Simulation summary

Calculations on As-doped 4H-SiC (P6₃mc, 1.56% of C sites substituted, 7.6×10²⁰ cm⁻³) (periodic array of neutral dopants, site beside 4 Si (hexagonal), at the undoped r2SCAN lattice, site symmetry 3m) with r2SCAN (remark: not checked against measurements; another form is close in energy, and other methods may prefer it) yield a mean radius R_1 of the first coordination shell of As of 2.197 angstrom, a shortest distance from As to an atom in its first coordination shell of 2.195 angstrom, a largest distance from As to a nearest neighbor of 2.205 angstrom, an off-centre displacement of arsenic of 0.00 angstrom, an average nearest-neighbor distance of the replaced atom in the undoped crystal of 1.886 angstrom and an average linear lattice strain if the cell were allowed to relax of 0.392 %.